* SiC: 4H-SiC with 1 Al and 2 C added, and 2 Si removed, in charge state −1, structure e191fc: PBEsol E − E_start -4.54 eV
* HfO2: polar orthorhombic HfO2 with 1 O, 1 Si, 1 Y and 1 H added, and 2 Hf removed, in charge state −2, structure 939d93: PBEsol E − E_start -0.91 eV
* Si: the Si(001) surface with 1 C, 2 Cl and 1 Si added, structure 68f52f: r2SCAN E − E_start -2.30 eV